Computed values

compound, space group, system, functional, remark, result
tetragonal Al2TeS4, P4/mcc, -, r²SCAN, the magnetic order is undecided, maximum on-site magnetic moment 0.26 μB; magnetisation μ_0M 0.05 T; absolute spin polarisation at the Fermi level 85 %
orthorhombic Sr3PbSe4, Cmmm, -, r2SCAN+rVV10, -, ΔE_f -1.95 eV per atom
Lu2ScSiC, Cmcm, interstitial He, r²SCAN, in a cell of 40 atoms, E_bind (single He interstitial) -1.40 eV; relaxation volume of one He interstitial 2.0 Å³
rhombohedral copper(I) hexafluoroarsenate, R-3, -, r²SCAN, -, mass density 4.06 g cm⁻³; signed distance to the hull of all other phases (positive above) 94 meV atom⁻¹; energy of cohesion 3.52 eV per atom